First-principles data

According to vdW-DF2, C2H2 on the bare CoSi2(111) surface, terminated by a complete Si-Co-Si trilayer (molecular adsorbate, areal density 0.91 nm⁻²) has a shortest interfacial C-Si bond, adsorbate C to substrate Si of 1.89 Å.

At the rev-vdW-DF2 level, CH3CHCH3* on tetragonal MoSi2(110) (Mo/Si termination) shows a nearest-neighbour C_ads–Si_surf distance of 1.96 Å and a longest carbon-carbon bond length in the adsorbate of 1.53 Å.

According to rev-vdW-DF2, cyclo[CH2CHCHCHCHCH] adsorbed on Si-terminated tetragonal WSi2(112) has a nearest-neighbour C_ads–Si_surf distance of 1.96 Å and a longest carbon-carbon bond length in the adsorbate of 1.54 Å.

At the RPBE level, C2H2 on the bare (001) surface of TiSi2 in the C54 structure (molecular adsorbate, areal density 0.64 nm⁻²) (remark: the thin slab distorts; the surface is metastable, as it has a lower form) shows a shortest interfacial C-Si bond, adsorbate C to substrate Si of 1.89 Å.

At the rev-vdW-DF2 level, C2 on Si-terminated HfSi(210) (b < c < a setting) shows a nearest-neighbour C_ads–Si_surf distance of 2.04 Å, a nearest-neighbour C_ads–Hf_surf distance of 2.18 Å and a C–C bond length in the adsorbate of 1.33 Å.

At the rev-vdW-DF2 level, adsorbed CH3C(CH3)NCH on Ni/Si-terminated NiSi(111) shows a nearest-neighbour C_ads–Si_surf distance of 1.95 Å, a nearest-neighbour N_ads–Si_surf distance of 1.93 Å, a d_max(C-N) within the adsorbate of 1.46 Å and a longest carbon-carbon bond length in the adsorbate of 1.50 Å.

At the rev-vdW-DF2 level, CH3CH2CHCH(ads) on PtSi(011) (b < a < c setting) with outermost Si layer shows a nearest-neighbour C_ads–Si_surf distance of 1.85 Å and a longest carbon-carbon bond length in the adsorbate of 1.54 Å.

At the rev-vdW-DF2 level, CH3CCHCCH on Si-terminated NiSi2(111) shows a nearest-neighbour C_ads–Si_surf distance of 1.86 Å, a nearest-neighbour C_ads–Ni_surf distance of 2.13 Å and a longest carbon-carbon bond length in the adsorbate of 1.50 Å.